According to HSE12s, B4PBiSb2 in Pmm2 has a theoretical smallest direct gap of 0.517 eV.

According to hybrid DFT (HSE06), KAg3CdC6N6 in P312 (+1.5% biaxial strain in the (0001) plane, other dimensions held) has a theoretical smallest direct gap of 3.603 eV.

At the hybrid DFT (HSE06) level, K2ScInO4 in P-6m2 shows a theoretical smallest direct gap of 4.009 eV and a hole mass (harmonic mean over directions) of 1.227 m_e.

According to SCC-DFTB+LJ (tight binding), C4H6O in C2/c has a theoretical smallest direct gap of 4.264 eV.

According to hybrid DFT (HSE06), AgSc4AlSe8 in P-42m (+2.4% [100] uniaxial strain, lateral dimensions fixed) has a theoretical smallest direct gap of 2.616 eV, an energy relative to the unstrained cell of 1.459 meV/atom and a uniaxial stress, positive in tension of 0.739 GPa.

At the r2SCAN+rVV10+SOC level, C10H10Cl4N2Pt in C2/m (under 1.5 GPa pressure) shows a theoretical smallest direct gap of 0.852 eV.

At the DD-r2SCANH level, Na3Ba3As2Bi in P-62m (under 4.5 GPa pressure) shows a theoretical smallest direct gap of 1.488 eV.

According to SCAN+rVV10, GaSCl in Amm2 has a theoretical smallest direct gap of 3.436 eV.

At the PBE0 level, YLuO3 in Pnma ((100) in-plane biaxial strain of -1.5%) shows a theoretical smallest direct gap of 6.973 eV.

According to r2SCAN0, NaSnSb in P63mc has a theoretical smallest direct gap of 1.433 eV.

According to mBJ, NaInSe2 in R-3m (on the lattice of NaInS2) has a theoretical smallest direct gap of 2.397 eV.

At the GW (G₀W₀@HSE06) level, Hf2S3Se in Cm shows a theoretical smallest direct gap of 2.494 eV.

According to QSGW, Cd2AlBiO6 in R3 (in the unit cell of Cd2GaBiO6) has a theoretical smallest direct gap of 2.413 eV.

According to rVV10, C20H14N2O8 in P-1 (under 2 GPa pressure) has a theoretical smallest direct gap of 1.218 eV.

At the HSE12 level, KScTe2 in R-3m (on the lattice of RbScTe2) shows a theoretical smallest direct gap of 2.515 eV.

According to hybrid DFT (HSE06), RbIBr2 in R-3m (+1.2% uniaxial strain along [0001]) has a theoretical smallest direct gap of 3.228 eV, a hole mass (harmonic mean over directions) of 2.148 m_e, an energy relative to the unstrained cell of 0.205 meV/atom and a uniaxial stress, positive in tension of 0.107 GPa.